Computed values

* W2Mo2S5Se3 in Cm, V substituting for Mo (next to 3 S and 3 Se), 1 in 4: rVV10 length of lattice vector a 25.89 Å, unit cell dimension b 3.274 Å, cell length c 5.663 Å, mean distance between the dopant and its 6 nearest neighbours 2.449 Å, change in cell volume per atom -0.567 %
* PdNiGe in P4/nmm, #129, iron substitutional on nickel (Fe(Ni)), with 25% iron: r2SCAN+rVV10 electronic DOS in a window of about ±0.4 eV centered on the Fermi energy 0.333 states/eV per atom, spin polarization around the Fermi energy -43.63 %, cell spin magnetic moment 1.839 μ_B, maximum local spin moment 2.194 μ_B
* (010)-oriented Ta3W2Mo2 surface in P-1, #2, d_slab = 17.9 Å: DFT-PBEsol (remark: doubtful: a label or description may not fit the structure that was computed) vacuum work function 4.42 eV
* Gd2GeO5 in P21/c, #14, scandium substitutional on germanium (Sc(Ge)), sublattice concentration 1/4: DFT-PBEsol cell spin magnetic moment 55 μ_B, maximum local spin moment 6.849 μ_B
* WSiGe in P3212, #153: DFT-r2SCAN V/N 14.2 Å³ per atom
* LaMnSiN in P4/nmm, #129, iron substitutional on manganese (Fe(Mn)), sublattice concentration 1/8: DFT-r2SCAN length of lattice vector a 3.829 Å, cell length c 8.661 Å, mean distance between the dopant and its 4 nearest neighbours 2.364 Å, change in cell volume per atom -0.400 %
* Sc3C in R-3m, #166: DFT (LDA) electronic DOS in a window of about ±0.4 eV centered on the Fermi energy 1.208 states/eV per atom
* sodium tetrathiotantalate in I-42m, #121, vanadium substitutional on tantalum, sublattice concentration 1/5: DD-RSH-CAM calculated width of the largest electronic gap close to EF 4.778 eV, calculated electronic gap between occupied and empty levels 4.778 eV